Simulation summary

When the reaction MoO2Br2 → MoO2Br* + Br* on clean Co(0001) (0.84 nm² surface unit cell) is calculated with r2SCAN+rVV10, the Mo–Br separation at the saddle point for the bond that breaks is 3.02 angstrom, the lower bound on ν_imag of the transition state is 37 cm-1 and the zero-point correction to the activation energy measured from the separated reactants is -0.01 eV.
When the etch step *MoBr + *Br → MoBr2(g) (the Mo is an adatom, and takes Br from the terrace) on Mo(110) with 3.6×10¹⁴ cm⁻² Br adsorbed on the terrace (surface unit cell of 1.12 nm²) is calculated with r2SCAN+rVV10, the molybdenum-bromine distance in the transition-state geometry, for the bond that forms is 3.18 angstrom, the Mo–Br separation at the saddle point (shortest of 3 bonds broken in the reaction) is 2.62 angstrom, the Mo–Br separation at the saddle point (longest of 3 bonds broken in the reaction) is 3.56 angstrom and the ν_imag of the transition state (lower bound) is 78 cm-1.